Computed values

| Crystal | Space group | System | Method | Remark | Result |
|---|---|---|---|---|---|
| CuCa2O3 | Immm | Bi_Cu defect, x_Bi = 20% | vdW-DF-cx | - | density of states within about 0.4 eV of the Fermi energy 0.166 states/eV per atom |
| ordered Sn0.4Ge0.2Si0.4 | C2/m | - | HISS | doubtful | density of states within about 0.4 eV of the Fermi energy 0.075 states/eV per atom |
| Ru2Mn4Nb5Hf | I4mm | far configuration | TPSS | - | density of states within about 0.4 eV of the Fermi energy 0.539 states/eV per atom |
| Al4NiPtCo2 | R-3m | - | r2SCAN+rVV10 | - | density of states within about 0.4 eV of the Fermi energy 0.230 states/eV per atom; electron spin polarization in an energy window around E_F 34.44 %; maximum site-projected spin moment 1.214 Bohr magnetons |
| In2MnZr6 | P-62m | - | vdW-DF-cx | - | density of states within about 0.4 eV of the Fermi energy 1.053 states/eV per atom |
| Pt5Se9Te | P1 | - | HSE06 | - | density of states within about 0.4 eV of the Fermi energy 0.186 states/eV per atom |
| Ga2InY5 | Fmmm | Tl_In defect, site fraction 1/4 | MS-B86bl | - | density of states within about 0.4 eV of the Fermi energy 0.932 states/eV per atom |
| Sn4Sb3Te | Cmmm | I_Te defect, site fraction 1/4 | SOGGA11 | - | density of states within about 0.4 eV of the Fermi energy 0.462 states/eV per atom |
| Rh5NbScZr5 | P1 | far configuration | r²SCAN | - | density of states within about 0.4 eV of the Fermi energy 0.669 states/eV per atom; pairwise interaction energy ΔE_int (positive = repulsive) -0.124 eV |
| AlInLa | Pnma | In_La^{×} defect, calculated in a cell of 24 atoms | HSE06 | - | density of states within about 0.4 eV of the Fermi energy 0.513 states/eV per atom |
| BiTeSe4 | P-1 | Pb_Bi defect, site fraction 1/6 | rVV10 | - | density of states within about 0.4 eV of the Fermi energy 0.567 states/eV per atom |
| LaPtSn | P31m | Sb substituting for Sn, 1 in 9 | r²SCAN | - | density of states within about 0.4 eV of the Fermi energy 0.423 states/eV per atom |